amorphous In-Ga-Zn-O (In:Ga:Zn = 10:1:1), O atom (bonded to 3 In; 1.95 Å from the defect) at interstitial H (charge +1; as a hydroxyl; nearest metals In at 2.5 Å, In at 2.7 Å, Zn at 2.7 Å, In at 2.9 Å and In at 3.1 Å) by r²SCAN (remark: such values missed their lab check; a learned potential made the glass) → ¹⁷O NMR quadrupolar coupling parameter C_Q 3.09 MHz, η (EFG) 0.65
fluorinated monoclinic ZrO$_2$($\bar{1}$11) surface at a F coverage of 18.0 nm⁻², etch step *ZrF5 + *O + HF(g) + H2O(g) → *ZrF5-F + *O-H + H2O(g) (HF splitting its H-F bond over ZrF5 and O, with H2O as the proton's relay), cell area 1.33 nm² by ωB97M-V//r2SCAN+rVV10 (remark: not checked against measurements; a barrierless path may exist; a higher saddle may lie on the way; other bonds change too; the saddle covers only a later part of the step; the saddle may be that of another motion; the surface is metastable, as it has a lower form) → E$_{TS}$ − E$_{IS}$ 1.06 eV, transition-state energy relative to the separated reactants -0.76 eV, overall barrier including desorption (largest rise from any state to a later one) 1.88 eV